Calculated properties

WPb2CaO6 (C2/m) by r2SCAN meta-GGA → frequency of the lowest Γ-point optical mode (negative values denote imaginary frequencies) -26.42 cm^-1
Ag3Zn4 (I4/mmm) by r2SCAN meta-GGA → frequency of the lowest Γ-point optical mode (negative values denote imaginary frequencies) 50.98 cm^-1